orthorhombic CdAgNaF4 (space group Imma) | r²SCAN shifted to the HSE06 gap | long-wavelength index of refraction: 1.51 | high-frequency relative permittivity: 2.29 | refractive index n (λ = 589 nm): 1.53 | optical birefringence (λ → ∞): 0.005 | birefringence at 589 nm: 0.004 | Abbe number Vd: 46
triclinic Dy2ZnS2O14Te2 (space group P-1) | r²SCAN shifted to the HSE06 gap | long-wavelength index of refraction: 1.81 | high-frequency relative permittivity: 3.28 | refractive index n (λ = 589 nm): 1.84 | optical birefringence (λ → ∞): 0.082 | birefringence at 589 nm: 0.090 | Abbe number Vd: 46